{"formula": "Cd₂GeSe₄", "sg": "No. 82", "xc": "LAK", "remark": "doubtful: it includes the strain energy of another functional's geometry", "energy relative to the Aem2 phase [meV atom⁻¹]": -71.88}